DFT results

Ir3RhIn4 (I4/mmm), (100)-oriented surface, thickness t = 6.9 Å by HSE06 hybrid DFT => E_vac − EF 4.72 eV
TiRu3P2 (Pmc2_1), (010)-oriented surface, thickness t = 20.4 Å by r²SCAN+D3(BJ) => E_vac − EF 3.99 eV